Calculated properties

## tetragonal BaZnCd6 (space group P4/mmm), under biaxial strain of -1% in the (110) plane
r2SCAN results
density of states within about 0.2 eV of the Fermi level: 0.458 states/eV per atom
energy relative to the unstrained cell: 0.830 meV/atom
mean in-plane stress, positive in tension: -0.595 GPa